Calculated properties

Formula  System  Method  Remark  Intrinsic coercive field from the path's steepest slope (forward) [MV/cm]  Intrinsic coercive field from the path's steepest slope (backward) [MV/cm]
Ga-doped polar orthorhombic ZrO2 (Pca2₁) with Ga on 6.25% of cation sites and charge-compensating vacancies on 1.56% of O sites  0% biaxially strained (001) film, disorder represented by a single Zr30Ga2O63 SQS, concerted polarization flip via Pbcm as the oxygens pass between cations from one side of their plane to the other  PBEsol  the same calculation in r2SCAN+rVV10 missed its lab check; real films switch at far lower fields  15.1  13.0
polar orthorhombic (Pca21) ZrO2  (011) film at +2% biaxial strain, uniform polarization reversal with oxygen crossing the cation planes, through Pbcm  r2SCAN  the same calculation in r2SCAN+rVV10 missed its lab check; real films switch at far lower fields  13.8  13.8
Ag-doped polar orthorhombic Hf0.5Zr0.5O2 (Pca2₁) with Ag on 6.25% of cation sites and charge-compensating vacancies on 4.69% of O sites  no applied stress, one quasirandom Hf15Zr15Ag2O61 supercell, single-domain homogeneous reversal, Pbcm-mediated, O crossing from one side of the cation planes to the other  LDA  the same calculation in r2SCAN+rVV10 missed its lab check; real films switch at far lower fields  21.9  17.4
polar Pca2₁ phase of HfO2 with 6.25 cat.% Sc and H on 3.12% of anion sites  stress-free, one Hf30Sc2O62H2 SQS, homogeneous ferroelectric reversal along the tetragonal-mediated path  PBEsol  the same calculation in r2SCAN+rVV10 missed its lab check; real films switch at far lower fields  18.0  16.9
wurtzite GaN alloyed with Be and Ge at 8.33% and 8.33% of the cation sites, respectively  σ = 0, Ga40Be4Ge4N48 SQS (one configuration), homogeneous P reversal, wurtzite → h-BN-like → inverted wurtzite  r2SCAN  the same calculation in r2SCAN+rVV10 missed its lab check; real films switch at far lower fields  36.6  36.1
HfO2:(La,Nb) in the polar Pca2₁ phase, on 6.25% and 6.25% of cation sites respectively  Hf28La2Nb2O64 SQS (one configuration), (001) film strained biaxially by -2%, collective polarization reversal, o-t-o path  PBEsol  the same calculation in r2SCAN+rVV10 missed its lab check; real films switch at far lower fields  12.5  14.0
cerium-doped wurtzite Zn0.67Mg0.33O (2.08% of the cation sites) with 2.08% compensating cation vacancies  σ = 0, Zn30Mg16CeO48 SQS (one configuration), homogeneous P reversal, wurtzite → h-BN-like → inverted wurtzite  LDA  the same calculation in r2SCAN+rVV10 missed its lab check; probably an upper bound; real films switch at far lower fields  14.4  11.3
polar Pca2₁ phase of ZrO2 with 3.12 cat.% La and H on 1.56% of anion sites  stress-free boundary conditions, one quasirandom Zr31LaO63H simulation cell, whole-cell polarization switching that swaps polar and spacer layers  PBEsol  the same calculation in r2SCAN+rVV10 missed its lab check; real films switch at far lower fields  10.5  9.3
ZrO2:(Y,V) in the polar Pca2₁ phase, on 9.38% and 9.38% of cation sites respectively  stress-free, one Zr26Y3V3O64 SQS, homogeneous ferroelectric reversal along the tetragonal-mediated path  LDA  the same calculation in r2SCAN+rVV10 missed its lab check; the polar phase is strongly distorted; real films switch at far lower fields  9.9  8.5
polar orthorhombic (Pca21) Hf0.5Zr0.5O2 with La on 6.25% of the cation sites, compensating vacancies on 1.56% of the O sites and uncompensated vacancies on 1.56% of the O sites  stress-free, one quasi-random Hf15Zr15La2O62 cell, uniform polarization reversal with the polar and spacer layers swapping roles  PBEsol  the same calculation in r2SCAN+rVV10 missed its lab check; real films switch at far lower fields  8.5  6.0
HfO2:(Ca,Nb) in the polar Pca2₁ phase, on 6.25% and 12.5% of cation sites respectively  stress-free, one Hf26Nb4Ca2O64 SQS, homogeneous ferroelectric reversal along the tetragonal-mediated path  r2SCAN  the same calculation in r2SCAN+rVV10 missed its lab check; the tetragonal structure is distorted; real films switch at far lower fields  13.9  14.5
Ti-substituted Pca2₁ ZrO2, 12.5% of cation sites  (111) film, -2% biaxial strain, Zr28Ti4O64 SQS cell, homogeneous polarization switching with polar and spacer layers interchanged  LDA  the same calculation in r2SCAN+rVV10 missed its lab check; real films switch at far lower fields  9.7  7.5
Ti-substituted Pca2₁ Hf0.5Zr0.5O2, 12.5% of cation sites  -2% biaxially strained (001) film, disorder represented by a single Hf14Zr14Ti4O64 SQS, concerted polarization flip via Pbcm as the oxygens pass between cations from one side of their plane to the other  r2SCAN+rVV10  this method missed its lab check; real films switch at far lower fields  12.9  12.8
Se-substituted polar orthorhombic Hf0.5Zr0.5O2 (Pca2_1) with Se on 1.56% of the anion sites  no applied stress, one quasirandom Hf16Zr16O63Se supercell, single-domain homogeneous reversal, Pbcm-mediated, O crossing from one side of the cation planes to the other  r2SCAN  the same calculation in r2SCAN+rVV10 missed its lab check; real films switch at far lower fields  14.1  14.7
Ce-substituted Pca2₁ HfO2, 12.5% of cation sites  Hf28Ce4O64 SQS (one configuration), (111) film strained biaxially by -2%, collective polarization reversal, o-t-o path  r2SCAN+rVV10  this method missed its lab check; the tetragonal structure is distorted; real films switch at far lower fields  17.1  13.0
ZrO2:(Sr,Ta) in the polar Pca2₁ phase, on 6.25% and 12.5% of cation sites respectively  no applied stress, one quasirandom Zr26Ta4Sr2O64 supercell, single-domain homogeneous reversal, Pbcm-mediated, O crossing from one side of the cation planes to the other  r2SCAN+rVV10  this method missed its lab check; real films switch at far lower fields  12.7  13.5